compound; symmetry; case; method; remark; result
Mo3VS3Te5; P1; -; HSEsol; -; density of states within about 0.4 eV of the Fermi level 0.229 states/eV per atom
tetragonal Ga2BaGe2; #139; (100) face, 13.4-Å-thick slab; WC; doubtful; density of states within about 0.2 eV of the Fermi level 0.389 states/eV per atom
monoclinic VInO4; #12; Hg at the In position (site 1 of 2), 1 in every 4 substituted; GGA-PBEsol; -; substitution energy 4.67 eV
monoclinic InNaSeTe; #9; -; r²SCAN; -; "lattice constant a 9.881 Å; lattice constant b 9.923 Å; lattice constant c 7.276 Å"